{"compound": "potassium lead lanthanum selenide KPb4LaSe6", "space_group": "No. 141", "system": "temperature: 300, mass of: K, mass: 204.4", "method": "Boltzmann equation in r²SCAN+rVV10, with K's mass set to 204.4", "4-phonon to total scattering rate ratio τ_4ph⁻¹/τ_tot⁻¹ for heat-carrying modes with one element's mass rescaled (phonon BTE, r2SCAN, 300 K) [%]": 16.3, "mean free path above which phonons carry half of the heat at 300 K (Boltzmann transport equation, r²SCAN, altered mass for one element) [nm]": 7.2, "κ_ph,a (300 K, r2SCAN BTE, modified mass for one atomic species) [W m-1 K-1]": 1.37, "κ_L along b at 300 K (r2SCAN, phonon BTE, modified mass for one element) [W m-1 K-1]": 1.37, "r²SCAN Boltzmann transport lattice thermal conductivity κ_lat along c at 300 K with an artificial mass for one element [W m-1 K-1]": 0.93}